Within DFT (LDA), BaCd3F8 in #221 is found to have an ε(0) of 8.7. Be4Se3Te in #215 was studied in DFT-PBEsol, where its mean atomic volume equals 18.2 Å³ per atom. B2NP in #115 (-1% uniaxial strain along [001]) was studied in DFT (r2SCAN), where its mean atomic volume equals 8.7 Å³ per atom. Within DFT-PBE, lanthanum oxytelluride (La2O2Te) in #139 is found to have an electron effective mass m* of 0.60 mₑ.